BEEF-vdW run on LiNbO3-type ZnSnO3 in R3c, +1.5% biaxial strain in the (11-20) plane, other dimensions held finished: energy relative to the unstrained cell = 5.072 meV/atom, mean in-plane stress, positive in tension = 4.825 GPa
r2SCAN run on ScTaO4 in P21, +4.5% shear strain between [100] and [010] finished: energy relative to the unstrained cell = 9.991 meV/atom, shear stress = 6.428 GPa
SevenNet-l3i5+D3(BJ) (machine-learned potential) run on Ca2Cu2ZnO2S2 in I4/mmm, +3% biaxial strain in the (100) plane, other dimensions held finished: energy relative to the unstrained cell = 15.96 meV/atom, mean in-plane stress, positive in tension = 5.507 GPa
r2SCAN run on Cr2Hf2C3 in R3m, -1% biaxial strain in the (10-10) plane finished: energy relative to the unstrained cell = 3.020 meV/atom, mean in-plane stress, positive in tension = -4.187 GPa